{"formula": "K3Ir2O6", "sg": "R-3", "case": "neutral missing Ir atom (site 2 of 3), 44-atom cell", "xc": "TM", "remark": "doubtful: differences from other cells or methods may come from unequal k-meshes, smearings or other settings", "highest spin moment of any atom [Bohr magnetons]": 1.340}
{"formula": "BaMnAs2O8 (100)", "sg": "C2/m", "case": "12.1 Å film", "xc": "r2SCAN+rVV10", "remark": "not the ground state", "highest spin moment of any atom [Bohr magnetons]": 2.588}
{"formula": "KTbS2", "sg": "R-3m", "xc": "GGA-PBEsol", "highest spin moment of any atom [Bohr magnetons]": 5.865}
{"formula": "Fe2TlSnO6", "sg": "R3", "case": "Co substituting for Fe (site 2 of 2), 1 in 8", "xc": "r2SCAN+rVV10", "highest spin moment of any atom [Bohr magnetons]": 3.890}
{"formula": "Y2CrMnO6 (010)", "sg": "P2_1/c", "case": "8.5 Å film", "xc": "HSE", "remark": "not the ground state", "highest spin moment of any atom [Bohr magnetons]": 3.445}
{"formula": "VAlO3", "sg": "P2_1/m", "xc": "vdW-DF2", "remark": "not the ground state", "highest spin moment of any atom [Bohr magnetons]": 1.835}
{"formula": "RbNiBr3", "sg": "P6_3/mmc", "xc": "HSEsol", "remark": "not the ground state", "highest spin moment of any atom [Bohr magnetons]": 1.624}
{"formula": "BaCo3NiO8", "sg": "R-3m", "case": "Cu substituting for Ni, 1 in 4", "xc": "r²SCAN", "highest spin moment of any atom [Bohr magnetons]": 0.978}
{"formula": "VOF", "sg": "Pnma", "xc": "r²SCAN", "highest spin moment of any atom [Bohr magnetons]": 1.701}
{"formula": "K2FeGeTe4", "sg": "I-42m", "xc": "rVV10", "highest spin moment of any atom [Bohr magnetons]": 3.205}
{"formula": "NaFeF3", "sg": "Pnma", "case": "(100) surface, 8.5 Å film", "xc": "r²SCAN", "highest spin moment of any atom [Bohr magnetons]": 3.543}
{"formula": "Zr2Ti2CrN5", "sg": "I4mm", "xc": "HSE12s", "remark": "not the ground state", "highest spin moment of any atom [Bohr magnetons]": 2.932}